crystal	space group	system	method	remark	hydrostatic tensile stress (at 12% mean linear strain) [GPa]	hydrostatic tensile stress (at 14% mean linear strain) [GPa]	hydrostatic tensile stress (at 16% mean linear strain) [GPa]	hydrostatic tensile stress (at 18% mean linear strain) [GPa]	hydrostatic tensile stress (at 20% mean linear strain) [GPa]
cubic niobium(III) nitride	Fm-3m	in hydrostatic tension	GGA-PBEsol	in r2SCAN the structure is unstable, or nearly so, even before it's strained	52.9	54.1	54.3	53.8	52.7
hexagonal tungsten monocarbide	P-6m2	WC-type structure, in hydrostatic tension	GGA-PBEsol	past the first instability in r2SCAN	65.5	67.0	67.2	66.4	64.8